aqueous [Nb(C4H4O6)(OH)3(H2O)], distorted octahedral, singlet, ligand bound by 1 alcohol O and 1 carboxyl O, protonated at alcohol O and carboxyl O; ligand, in any protonation state: L-tartrate
functional: ωB97M-V/SMD//B3LYP-D4 with no outer waters
Wiberg bond order from Nb to the ligand's alcohol O: 0.85
Wiberg bond order between niobium and the coordinated carboxyl oxygen: 0.47
smallest Nb–O(hydroxide) Wiberg bond index (WBI): 0.95
Nb–OH Wiberg bond order (highest value): 0.97
Nb–OH2 Wiberg bond index: 0.25